DFT results

When a (001)-oriented surface of orthorhombic CsO4Re (O-terminated, with O and Re beneath) is calculated with r2SCAN meta-GGA, the surface energy is 0.18 J/m².
We ran r2SCAN+rVV10 on the (0001) surface of Sn5Te6 (R-3m) (ending in Te over Sn) and found that its surface energy is 0.17 J/m².
When a (001)-oriented surface of tetragonal CaCoN (P42/mmc) (terminated by a half layer of Ca, with CoN beneath) is calculated with r2SCAN meta-GGA (remark: The ionisation energy lies outside the usual range, so it may be wrong), the surface energy is 1.37 J/m².
When a (101)-oriented surface of tetragonal Al4CuGaSe8 (P-42m) (terminated by 2 Se, with 2 Al beneath) is calculated with r2SCAN meta-GGA, the surface energy is 0.61 J/m².
We ran r2SCAN+rVV10 on a (010)-oriented surface of monoclinic Ag3CsSe2 (C2/m) (Ag3CsSe2-terminated, with Ag3CsSe2 beneath) and found that its surface energy is 0.53 J/m².
We ran r2SCAN meta-GGA on a (312)-oriented surface of monoclinic Fe5Ni7 (C2/m) (Fe5Ni7-terminated, with Fe5Ni7 beneath) and found that its surface energy is 2.18 J/m².
We ran r2SCAN+rVV10 on a (101)-oriented surface of orthorhombic LiSbSr (Pnma) (Sb-terminated, with 2 Sr beneath) and found that its surface energy is 0.78 J/m².
We ran r2SCAN meta-GGA on a (10-10)-oriented surface of hexagonal PTi (P63/mmc) (terminated by P (out of Ti2P), with 2 Ti (out of Ti2P) and 2 P beneath) and found that its surface energy is 1.38 J/m².
When a (3-2-12)-oriented surface of rhombohedral B6GaO18Sr6Y (R-3) (O-terminated, with O and 2 O beneath) is calculated with r2SCAN meta-GGA, the surface energy is 0.88 J/m².
When a (001)-oriented surface of monoclinic AlGaO3 (C2/m) (O-terminated, with Al beneath) is calculated with r2SCAN meta-GGA, the surface energy is 1.64 J/m².
When a (112)-oriented surface of tetragonal Ag3AlBa2Sn4 (P-4m2) (AgSn-terminated, with Ba2AgAlSn2 beneath) is calculated with r2SCAN meta-GGA, the surface energy is 0.64 J/m².
When a (10-11)-oriented surface of hexagonal PSb3Zr5 (P63/mcm) (terminated by a half layer of Zr2P, with ZrSb, ZrSb, ZrSb, Zr2P and Sb beneath) is calculated with r2SCAN meta-GGA, the surface energy is 1.17 J/m².
We ran r2SCAN meta-GGA on the (111) surface of CuGeF6 (P-1) (ending in F over 2 F) and found that its surface energy is 0.37 J/m².
We ran r2SCAN meta-GGA on a (001)-oriented surface of tetragonal Al2Mg (I41/amd) (MgAl-terminated, with 2 Al beneath) and found that its surface energy is 0.79 J/m².
When a (100)-oriented surface of monoclinic CRu2Si2Y2 (C2/m) (terminated by a half layer of C, with Y beneath) is calculated with r2SCAN meta-GGA, the surface energy is 1.90 J/m².
When a (100)-oriented surface of monoclinic BaCuO6Se2 (C2/c) (O-terminated, with Se beneath) is calculated with r2SCAN meta-GGA, the surface energy is 0.19 J/m².
When a (100)-oriented surface of monoclinic AgAsO5Zr (C2/c) (O-terminated, with O and AgZrOAs beneath) is calculated with r2SCAN meta-GGA, the surface energy is 0.63 J/m².
When a (110)-oriented surface of monoclinic C12H12Cl4Cu2N6 (C2/c) (H-terminated, with H (out of CH2), N, H, CH (out of CH2), C and 2 C beneath) is calculated with r2SCAN+rVV10, the surface energy is 0.19 J/m².
We ran r2SCAN meta-GGA on a (001)-oriented surface of orthorhombic PrSn2 (Cmmm) (terminated by a half layer of Sn, with Pr2Sn beneath) and found that its surface energy is 0.99 J/m².
When a (10-1)-oriented surface of monoclinic Cu3O16P4Sr3 (C2/c) (SrO-terminated, with O, P, O, O, Cu, O, PO, O, O, SrCu, O, O, PO, O, Cu, O, O, P, O, SrO, SrO, O, P, O, O, Cu, O and O beneath) is calculated with r2SCAN meta-GGA, the surface energy is 0.85 J/m².
We ran r2SCAN meta-GGA on a (110)-oriented surface of orthorhombic GeMg2N4Sn (Pmn21) (GeN-terminated, with MgN beneath) and found that its surface energy is 1.70 J/m².
When a (114)-oriented surface of tetragonal Ca2P3Pt4 (I-4m2) (Pt-terminated, with P beneath) is calculated with r2SCAN meta-GGA, the surface energy is 0.91 J/m².
We ran r2SCAN+rVV10 on a (0001)-oriented surface of trigonal CsCu3S2 (P-3m1) (terminated by a half layer of Cs, with S beneath) and found that its surface energy is 0.34 J/m².
We ran r2SCAN meta-GGA on the (10-1) surface of AgV3O8 (P21/m) (ending in half a plane of Ag over O) and found that its surface energy is 0.47 J/m².